Calculated properties

SevenNet-l3i5 (machine-learned potential) gives trigonal NbRuMo (P3m1) (remark: without LO-TO splitting) an ω_max(Γ) of 160 cm⁻¹.

r2SCAN meta-GGA gives Ca2ZrO4 (Pbam) an electron effective mass m* of 0.96 mₑ.

HSE06 hybrid DFT predicts that trigonal La₃P₂S (P-3m1) has a calculated band gap of 0.00 eV.

HSE06 hybrid DFT predicts that trigonal VTaP₂ (P-3m1) has a density of electronic states g(E) within roughly 0.2 eV on either side of the Fermi level of 0.326 states/eV per atom and a mean magnitude of the group velocity on the Fermi surface of 3.218 10⁵ m/s.

DFT (PBEsol) predicts that tetragonal TaNbPdNi (P4mm) has a lowest zone-center optical phonon frequency (negative if imaginary) of 127.7 cm⁻¹, a ρph(300 K) in the ab plane of 20.62 μΩ·cm, a phonon-limited resistivity along the c axis at room temperature of 25.20 μΩ·cm, a λ of 0.506 and a mean free path le of conduction electrons at room temperature of 7.209 nm.

MACE-MPA-0 (machine-learned potential) predicts that orthorhombic NaCa₂TaO₅ (Immm) has an incompressibility of 112 GPa.

r2SCAN meta-GGA gives orthorhombic ZrSi₂ (Cmcm) ((001) biaxial strain, ε = -3%) a lowest zone-center optical phonon frequency (negative if imaginary) of 160.3 cm⁻¹.

r2SCAN meta-GGA predicts that cubic Ba₂InPO₆ (Fm-3m) ((001) biaxial strain, ε = +2.25%) has a volume per atom of 12.7 Å3/atom.

HLE17 predicts that orthorhombic Cs₂PdO₂ (Cmc2₁) has a mh* (harmonic average over directions) of 2.832 mₑ.

DFT (PBEsol) predicts that tetragonal NiPtCu₈ (P4/m) ((001) biaxial strain, ε = +0.8%) (remark: doubtful) has a density of electronic states g(E) within roughly 0.2 eV on either side of the Fermi level of 0.454 states/eV per atom.

PBEsol on HSE06 bands + SOC gives B3PAsSb (P3m1) (-1.6% uniaxial strain along [0001]) an isotropically averaged electron mobility μe at room temperature of 679.1 cm²/(V s), an electron mobility parallel to the applied stress at room temperature of 546.4 cm²/(V s), an electron mobility μe at room temperature averaged over directions normal to the stress axis of 745.5 cm²/(V s), an isotropically averaged hole mobility (T = 300 K) of 2302 cm²/(V s), a μh along the stress axis at room temperature of 863.2 cm²/(V s) and a mean transverse hole mobility μh (⊥ loading axis, T = 300 K) of 3021 cm²/(V s).

HSE06+D3(BJ) predicts that trigonal Ga₃Al₃TeSe₂S₃ (P31m) has a lowest zone-center optical phonon frequency (negative if imaginary) of 66.32 cm⁻¹.

DFT-LDA predicts that monoclinic Pb₃SnSe₄ (C2/m) has a maximum phonon frequency at Γ (simulation cell) of 146.9 cm⁻¹.

DFT (PBEsol) gives rhombohedral Cs₃KPb₄O₆ (R3) an incompressibility of 19 GPa.

DFT-LDA gives trigonal CsK₂YNb₂O₈ (P-3m1) (remark: doubtful) a mh* (harmonic average over directions) of 3.742 mₑ.

GW (G0W0 from HSE06) gives Ag2Ga2TeSe3 (C2) a calculated band gap of 1.52 eV.